Computed values

1. FeCoRuGa (space group F-43m, no. 216): DFT-r2SCAN site moments (Fe) 3.06 μB, site moments (Co) 1.58 μB, site moments (Ru) 0.48 μB, site moments (Ga) -0.04 μB
2. Mg3Cr2Al18 (space group Fd-3m, no. 227): DFT-r2SCAN site moments (Cr) 1.56 μB
3. Na2TlCu2Cl6 (space group P-1, no. 2): r2SCAN+rVV10 site moments (Cu) 0.34 μB
4. Na3U2PuS6 (space group C2/m, no. 12): DFT-r2SCAN site moments (U) 2.49 μB, site moments (Pu) 4.91 μB
5. Co2AsTe (space group P-6m2, no. 187): DFT-r2SCAN site moments (Co) 1.41 μB, site moments (As) -0.12 μB, site moments (Te) -0.05 μB
6. BaZn3F9 (space group P6/mmm, no. 191): DFT-r2SCAN site moments (Zn) 0.09 μB
7. Ti5NiSb2 (space group I4/mcm, no. 140): DFT-r2SCAN site moments (Ni) 0.36 μB
8. Li4CeNp3S8 (space group R-3m, no. 166): DFT-r2SCAN site moments (Ce) -0.94 μB, site moments (Np) 3.63 μB